First-principles data

crystal  space group  theory  remark  enthalpy of mixing ΔH_mix from the C2/m end members Au2Ag3 and Zn2Ag3 [meV/atom]
monoclinic ZnAuAg3  #8  r2SCAN  doubtful: the cell and its end members may not have kept one structure  -18.80